Simulation summary

amorphous-phase InGaZnO₄, O atom (bonded to 2 In, 1 Ga and 1 Zn; 3.41 Å from the defect) at interstitial H (charge -1; as H on metal; nearest metals Zn at 1.7 Å, In at 1.9 Å, Zn at 2.7 Å, In at 2.9 Å and Ga at 3.3 Å) / r2SCAN (remark: such values missed their lab check; a learned potential made the glass; usually not the lowest form at this charge; includes a lasting rearrangement of the glass) / C_Q(¹⁷O): 1.44 MHz / quadrupolar asymmetry: 0.83